Calculated properties

crystal & case & method & remark & result \\
\hline
decomposition of adsorbed CH2CH to adsorbed CH2C and adsorbed H on the silicon-terminated (10-11) face of hexagonal MoSi2 & - & harmonic transition-state theory on RPBE//rev-vdW-DF2 & - & 200 °C forward rate constant, log10(k/s⁻¹) 2.9; 300 °C forward rate constant, log10(k/s⁻¹) 4.7; 400 °C forward rate constant, log10(k/s⁻¹) 6.0; log10 of the reverse rate constant in s⁻¹ at 300 °C, per site at unit coverages 4.1 \\
the reaction NH3* → NH2* + H* on Rh(111) & - & harmonic transition-state theory on optB88-vdW//rev-vdW-DF2 & the same calculation in rev-vdW-DF2 missed its lab check on barriers & 200 °C forward rate constant, log10(k/s⁻¹) -1.3; 300 °C forward rate constant, log10(k/s⁻¹) 1.1; 400 °C forward rate constant, log10(k/s⁻¹) 2.7; log10 of the reverse rate constant in s⁻¹ at 300 °C, per site at unit coverages 2.6; base-10 logarithm of the reactive sticking coefficient at 300 °C -5.1 \\
the reaction Ru(C2H5)Cp(CO)2* → Ru(C2H5)Cp(CO)* + CO* on Ru(0001) precovered with 1.9 (Cp) per nm² & 1.59 nm² cell & harmonic transition-state theory on rev-vdW-DF2 & this method missed its lab check on clean surfaces' barriers; may be too fast, as any rise to the separated fragments isn't counted & 200 °C forward rate constant, log10(k/s⁻¹) 12.1; 300 °C forward rate constant, log10(k/s⁻¹) 12.3; 400 °C forward rate constant, log10(k/s⁻¹) 12.4; common logarithm of the reaction probability per surface collision from the gas phase at 300 °C, layer blocking not included 0.0 \\
the reaction Al(acac)* → Al* + acac* on Mo(321) & acac: acetylacetonate & harmonic transition-state theory on r²SCAN+rVV10//rev-vdW-DF2 & the same calculation in rev-vdW-DF2 missed its lab check on barriers; the saddle has no imaginary mode on a rigid slab; DFT didn't follow the whole path & 200 °C forward rate constant, log10(k/s⁻¹) 3.1; 300 °C forward rate constant, log10(k/s⁻¹) 4.7; 400 °C forward rate constant, log10(k/s⁻¹) 5.9; log10 of the reverse rate constant in s⁻¹ at 300 °C, per site at unit coverages 3.4 \\
bond scission of adsorbed CH3CH2CH2CH that gives CH3CH2CH2C* and H* on iridium (111) & - & harmonic transition-state theory on optB88-vdW//rev-vdW-DF2 & the same calculation in rev-vdW-DF2 missed its lab check on barriers; the saddle is mainly another motion than the bond's breaking & 200 °C forward rate constant, log10(k/s⁻¹) 11.4; 300 °C forward rate constant, log10(k/s⁻¹) 11.6; 400 °C forward rate constant, log10(k/s⁻¹) 11.8; log10 of the reverse rate constant in s⁻¹ at 300 °C, per site at unit coverages 3.4 \\
reaction Ni(CH2CHCH)(Cp)* → Ni(Cp)* + CH2CHCH* on Si-terminated NiSi2(111) & - & harmonic transition-state theory on optB88-vdW//rev-vdW-DF2 & the same calculation in rev-vdW-DF2 missed its lab check on barriers; DFT didn't follow the whole path & 200 °C forward rate constant, log10(k/s⁻¹) 10.8; 300 °C forward rate constant, log10(k/s⁻¹) 11.2; 400 °C forward rate constant, log10(k/s⁻¹) 11.5; log10 of the reverse rate constant in s⁻¹ at 300 °C, per site at unit coverages 6.0 \\
the reaction TiBr* + H* → Ti* + HBr* on Si-terminated C54-TiSi2(111) & - & harmonic transition-state theory on r²SCAN+rVV10//rev-vdW-DF2 & the same calculation in rev-vdW-DF2 missed its lab check on barriers & log10 k_fwd (s⁻¹ per site, unit coverages) at 200 °C -10.5; log10 k_fwd (s⁻¹ per site, unit coverages) at 300 °C -6.3; log10 k_fwd (s⁻¹ per site, unit coverages) at 400 °C -3.4; log10 of the reverse rate constant in s⁻¹ at 300 °C, per site at unit coverages 12.6 \\